Computed values

When La2FeGe4 (space group Amm2, #38) is calculated with DFT (PBEsol), the enthalpy of formation is -0.65 eV/atom. We ran HSE06 hybrid DFT on iridium pernitride (space group Pnnm, #58) (remark: doubtful: it includes the strain energy of another functional's geometry) and found that its enthalpy of formation is 0.43 eV/atom. When Y3NbO7 (space group Pnma) is calculated with r2SCAN+D3(BJ)-ATM, the enthalpy of formation is -3.67 eV/atom. When ordered Hg0.4Cd0.6Te (space group R3m, #160) is calculated with rSCAN (remark: doubtful: it includes the strain energy of another functional's geometry), the enthalpy of formation is -0.41 eV/atom. We ran DFT (PBEsol) on NpPd2Ge2 (space group I4/mmm, #139) and found that its enthalpy of formation is -0.39 eV/atom. When Ta2Au2C (space group R-3m, #166) is calculated with r2SCAN meta-GGA, the enthalpy of formation is -0.41 eV/atom. When Ca2MgHg4Ga3 (space group P-4m2) is calculated with r2SCAN+SOC, the enthalpy of formation is -0.40 eV/atom. When ordered Nb3Al0.5Ga0.5 (space group Pm-3, #200) is calculated with HSE06 hybrid DFT (remark: doubtful: it includes the strain energy of another functional's geometry), the enthalpy of formation is -0.24 eV/atom. We ran vdW-DF on Fe4Pd4Pt5 (space group I4/m, #87) (remark: doubtful: it includes the strain energy of another functional's geometry) and found that its enthalpy of formation is -0.12 eV/atom. When PbMgZn2Te4 (space group P3m1) is calculated with r2SCAN+D3(BJ) (remark: doubtful: it includes the strain energy of another functional's geometry), the enthalpy of formation is -0.54 eV/atom. When LiZrRhGe (space group F-43m, #216) is calculated with RPA@r2SCAN (remark: doubtful: it includes the strain energy of another functional's geometry), the enthalpy of formation is -0.78 eV/atom. We ran DFT-LDA on Na2TeO4 (space group Cmcm) (remark: doubtful: it includes the strain energy of another functional's geometry) and found that its enthalpy of formation is -1.56 eV/atom. Measurements on Na2TeO4 (phase not stated) find a formation enthalpy of -1270.7 kJ/mol (298 K). When VSnPtTe6 (space group Cm, #8) is calculated with MACE-MPA-0 (machine-learned potential), the enthalpy of formation is -0.29 eV/atom. When Al4AsP3S8Se8 (space group C2, #5) is calculated with r2SCAN meta-GGA, the enthalpy of formation is -0.56 eV/atom. When SnPb2STe2 (space group C2/m, #12) is calculated with r2SCAN meta-GGA, the enthalpy of formation is -0.44 eV/atom. We ran DFT (PBEsol) on Ti2ZrC (space group P6_3/mmc, #194) and found that its enthalpy of formation is -0.50 eV/atom. We ran SevenNet-0 (machine-learned potential) on SrBF5 (space group Pmn2_1, #31) and found that its enthalpy of formation is -3.32 eV/atom. We ran MACE-MPA-0 (machine-learned potential) on Mn5Ir (space group Cmmm, #65) and found that its enthalpy of formation is -0.13 eV/atom. When ZrTiO4 (space group I-4m2) is calculated with RPA@r2SCAN, the enthalpy of formation is -3.37 eV/atom. Experimentally, ZrTiO4 (Pbcn) has a formation enthalpy of -2024.1 kJ/mol, or -3.4964 eV/atom (298 K). When Ti2ZrGeO8 (space group I-42m) is calculated with r2SCAN meta-GGA, the enthalpy of formation is -3.05 eV/atom. When Co2NiSiO4 (space group Fmm2, #42) is calculated with r2SCAN meta-GGA, the enthalpy of formation is -1.54 eV/atom. When Pb2FeMoO6 (space group P4/mmm, #123) is calculated with r2SCAN meta-GGA (remark: doubtful), the enthalpy of formation is -1.67 eV/atom. We ran optB88-vdW on Sn4PtS10 (space group C2/m, #12) (remark: doubtful: it includes the strain energy of another functional's geometry) and found that its enthalpy of formation is -0.57 eV/atom. We ran vdW-DF on Ba6GaBiSb (space group P-6, #174) (remark: doubtful: it includes the strain energy of another functional's geometry) and found that its enthalpy of formation is -0.78 eV/atom.